crystal, symmetry, functional, direction-averaged hole mass [m_0]
MgZn2S3, #36, "r2SCAN+rVV10, without spin-orbit coupling, averaged at 300 K, over all directions", 1.41